{"compound": "Ti5Ge", "space_group": "C2/m", "system": "Sc substituting for Ti (site 1 of 3), 1 in 30", "method": "HSE06 hybrid DFT", "substitution energy [eV]": 0.19}